| compound | space group | system | theory | remark | phonon-limited resistivity at 300 K [μΩ cm] |
|---|---|---|---|---|---|
| ZrPd3 | Pm-3m | - | r²SCAN | - | 16.4 |
| YNi3Zn2 | #65 | - | GGA-PBEsol | - | 17.4 |
| Ag3Te2 | #99 | - | GGA-PBEsol | - | 31.9 |
| ZrNiZnAl | #164 | - | GGA-PBEsol | - | 56.3 |
| Ir3Ga | #123 | - | r²SCAN | - | 15.1 |
| CaY2Te3 | #164 | - | GGA-PBEsol | - | 56.7 |
| Ti2Ag2C | #166 | - | GGA-PBEsol | - | 33.2 |
| HfNi2Si2 | #139 | ε_[001] = +2%, uniaxial | GGA-PBEsol | - | 12.1 |
| LaRuGa5 | P4/mmm | - | r²SCAN | - | 28.7 |
| PdZn3 | #139 | - | GGA-PBEsol | - | 8.7 |
| Ta2Nb2CN | P3m1 | - | r²SCAN | - | 20.0 |
| NiCuAl2 | #160 | - | r²SCAN | - | 8.5 |
| Mg6ZnSi | #200 | - | r²SCAN | - | 20.1 |
| GeSb | Fm-3m | - | GGA-PBEsol | - | 9.3 |
| MgYPdAg | #216 | - | r²SCAN | - | 23.1 |
| TiRh3 | Pm-3m | - | r²SCAN | - | 12.1 |
| W3Mo | Cmmm | - | r²SCAN | - | 6.0 |
| Ti2RhPdGa2 | P-6m2 | - | r²SCAN | - | 29.8 |
| RuNi3Si8 | Pm-3m | +0.8% biaxial strain in the (001) plane | GGA-PBEsol | - | 12.9 |
| VSn | #139 | - | GGA-PBEsol | - | 42.4 |
| Mo3RhPt2 | #123 | - | GGA-PBEsol | doubtful | 19.9 |
| SrAgSi | #119 | - | GGA-PBEsol | - | 101.6 |
| ordered Ta0.5Nb0.5N | #174 | keeping the TaWN2 lattice | r²SCAN | - | 14.7 |
| NbMoRuPt | Pmmm | - | GGA-PBEsol | - | 10.5 |